Simulation summary

HSE06 predicts that a Ga dangling bond (backed by three N) with Zn in place of the Ga near the interface of Si3N4 on the polar faces of Al0.25Ga0.75N (0.6 Å into the Al0.25Ga0.75N from interface 1, the metal face, (0001), of Al0.25Ga0.75N against Si3N4) (remark: one site in one model; a hybrid's energy for a metal is a doubtful reference; not checked against measurements) has a passivation reaction energy (negative if exothermic) exchanging atoms with hcp Zn and α-Ga (Fermi level at mid-gap of Al0.25Ga0.75N) of 0.49 eV.